{"compound": "PtIn2", "space_group": "Fm-3m", "system": "Hf substituting for In, 1 in 16", "method": "DFT-HSE06", "density of states within about 0.4 eV of the Fermi level [states/eV per atom]": 0.397}